{"compound": "Co2NbIn", "space_group": "Fm-3m, #225", "method": "r2SCAN", "net magnetic moment [μB per atom]": 0.5}
{"compound": "LiNbN2", "space_group": "P63/mmc, #194", "method": "r2SCAN", "formation energy [eV per atom]": -1.1}
{"compound": "Li2SrCaF6", "space_group": "Cm", "method": "an optimally tuned hybrid (PBE-based)", "tuned share of exact exchange at short range [%]": 44.7, "spread of the Wannier function that it's tuned on [Å²]": 0.74}
{"compound": "CsAlPoTe", "space_group": "Fmmm", "method": "HSEsol", "volume [Å³ per atom]": 37}
{"compound": "YTi2Ga4", "space_group": "I4/mmm, #139", "method": "PBE", "net magnetic moment [μB per atom]": 0.0}
{"compound": "WSBr", "space_group": "F-43m, #216", "method": "r2SCAN+D4", "volume [Å³ per atom]": 21}
{"compound": "CsRbGeF6", "space_group": "F-43m, #216", "method": "HSE06", "net magnetic moment [μB per atom]": 0.0}
{"compound": "UCuAs2", "space_group": "P4/nmm", "method": "r2SCAN", "volume [Å³ per atom]": 19}
{"compound": "NiO(OH)", "space_group": "P21/m", "method": "r2SCAN+U", "volume [Å³ per atom]": 9}
{"compound": "CaY2H6", "space_group": "Immm, #71", "method": "PBE", "net magnetic moment [μB per atom]": 0.0}
{"compound": "RbAuSe", "space_group": "Cmcm", "method": "PBE", "density [g/cm³]": 5.63, "energy above competing phases [meV/atom]": -43, "cohesive energy [eV/atom]": 2.91}
{"compound": "platinum dibismuthide (PtBi2)", "space_group": "I4/mmm, #139", "method": "PBE", "calculated band gap [eV]": 0.0, "expt.": "PtBi2 (phase not stated): band gap 0 eV (a metal, no gap)"}